Calculated properties

[r2SCAN] tetragonal Cu4Sn2Sr(110) (space group I4/mcm, tetragonal), terminated by half a layer of Sr, with Sn beneath: tensile surface stress averaged over directions = 0.9 N/m
[r2SCAN] tetragonal Ca2CuFeO3S(001) (space group P4/nmm, tetragonal), terminated by half a layer of Cu, with S beneath: tensile surface stress averaged over directions = -1.2 N/m
[r2SCAN+U] Fe3Si2O8 (space group P21/c), (100) surface, ending in O over FeSiO2: tensile surface stress averaged over directions = 0.7 N/m
[r2SCAN+rVV10] stannite-type Cu2HgSiTe4(101), terminated by half a layer of Hg, with Te beneath: tensile surface stress averaged over directions = -0.1 N/m
[r2SCAN] orthorhombic Ta3W(111) (space group Cmmm, orthorhombic), terminated by half a layer of W, with Ta beneath: tensile surface stress averaged over directions = 3.2 N/m
[r2SCAN+rVV10] triclinic NaP2S6Yb(100) (space group P-1, triclinic), Na-terminated, with S beneath: tensile surface stress averaged over directions = 0.1 N/m
[r2SCAN] koutekite (As2Cu5), (010) facet, terminated by half a layer of Cu, with Cu and As beneath: tensile surface stress averaged over directions = 0.8 N/m
[r2SCAN+rVV10] InP(110), InP-terminated, with InP beneath: tensile surface stress averaged over directions = 0.5 N/m
[r2SCAN+rVV10] monoclinic Ba2S2SiTe2(10-1) (space group P2_1/m, monoclinic), Ba-terminated, with Te beneath: tensile surface stress averaged over directions = 0.2 N/m
[r2SCAN] cubic AlOSc3(111) (space group Pm-3m, cubic), terminated by half a layer of O, with Sc3Al beneath: tensile surface stress averaged over directions = 0.5 N/m
[r2SCAN+rVV10] triclinic Sn2H3CPO3Cl2(001) (space group P-1, triclinic), Cl-terminated, with Sn beneath: tensile surface stress averaged over directions = -0.1 N/m
[r2SCAN+rVV10] orthorhombic F2Ge(010) (space group P2_12_12_1, orthorhombic), terminated by half a layer of Ge, with F, F, F, F, 2 Ge and F beneath: tensile surface stress averaged over directions = 0.2 N/m